DFT results

* La$_{2}$Ni$_{3}$GaGe$_{4}$ [P$\bar{4}$m2]: r²SCAN n(Ga 4s) per atom summed over filled states 1.0, DOS-weighted average of E − E$_{F}$ over occupied Ga 4s states -7.50 eV, n(Ga 4p) per atom summed over filled states 2.1, DOS-weighted average of E − E$_{F}$ over occupied Ga 4p states -4.46 eV, n(Ge 4s) per atom summed over filled states 1.3, DOS-weighted average of E − E$_{F}$ over occupied Ge 4s states -8.92 eV
* LaPd$_{2}$BiSb [P4/nmm]: r²SCAN n(Bi 6s) per atom summed over filled states 1.8, DOS-weighted average of E − E$_{F}$ over occupied Bi 6s states -11.14 eV, n(Bi 6p) per atom summed over filled states 3.3, DOS-weighted average of E − E$_{F}$ over occupied Bi 6p states -3.39 eV, n(Sb 5s) per atom summed over filled states 1.5, DOS-weighted average of E − E$_{F}$ over occupied Sb 5s states -10.09 eV
* MnPt$_{5}$Sb [P4/mmm]: r²SCAN n(Mn 3d) per atom summed over filled states 5.4, DOS-weighted average of E − E$_{F}$ over occupied Mn 3d states -2.85 eV, n(Pt 5d) per atom summed over filled states 9.1, DOS-weighted average of E − E$_{F}$ over occupied Pt 5d states -3.29 eV, n(Sb 5s) per atom summed over filled states 1.6, DOS-weighted average of E − E$_{F}$ over occupied Sb 5s states -10.48 eV
* LaPdGa$_{2}$ [R$\bar{3}$m]: r²SCAN n(La 5d) per atom summed over filled states 2.1, DOS-weighted average of E − E$_{F}$ over occupied La 5d states -1.78 eV, n(La 4f) per atom summed over filled states 0.1, DOS-weighted average of E − E$_{F}$ over occupied La 4f states -1.31 eV, n(Pd 4d) per atom summed over filled states 9.2, DOS-weighted average of E − E$_{F}$ over occupied Pd 4d states -3.29 eV